With WC, we obtain for tetragonal Y2SiTe (No. 141) (on the lattice of Y2SiSe) a mean density of states in a window of roughly ±0.2 eV centred on EF of 0.209 states/eV per atom.

Calculations on cubic ScZrRuFe (No. 216) with LAK yield a mean density of states in a window of roughly ±0.2 eV centred on EF of 0.465 states/eV per atom and a mean Fermi velocity ⟨vF⟩ of 5.903 10⁵ m/s.

With r2SCAN+D3(BJ), we obtain for monoclinic In3Se2S2 (No. 12) (-4.5% biaxial strain in the (001) plane, other dimensions held) a mean density of states in a window of roughly ±0.2 eV centred on EF of 0.166 states/eV per atom, an elastic strain energy of 45.28 meV per atom and a mean in-plane stress σ∥ (positive = tensile) of -7.808 GPa.

With r2SCAN-L, we obtain for NaCl-type indium(III) phosphide (-2.25% uniaxial strain along [111], other dimensions held) a mean density of states in a window of roughly ±0.2 eV centred on EF of 0.519 states/eV per atom, a mean Fermi velocity ⟨vF⟩ of 6.621 10⁵ m/s, an elastic strain energy of 4.426 meV per atom and an applied uniaxial stress (σ > 0 for tension) of -2.983 GPa.

With LDA, we obtain for tetragonal ZnAu2Al (No. 123) a mean density of states in a window of roughly ±0.2 eV centred on EF of 0.232 states/eV per atom and a mean Fermi velocity ⟨vF⟩ of 11.87 10⁵ m/s.

Calculations on VMo (Cmmm) with N12-SX yield a mean density of states in a window of roughly ±0.2 eV centred on EF of 0.670 states/eV per atom and a mean Fermi velocity ⟨vF⟩ of 6.809 10⁵ m/s.

With LDA (VWN), we obtain for Ag5Sn (C2) a mean density of states in a window of roughly ±0.2 eV centred on EF of 0.283 states/eV per atom.

With r2SCAN, we obtain for orthorhombic IrB (iridium monoboride) (No. 62) (remark: doubtful) a mean density of states in a window of roughly ±0.2 eV centred on EF of 0.122 states/eV per atom and a structural energy difference relative to the P4/nmm form of -45.57 meV per atom.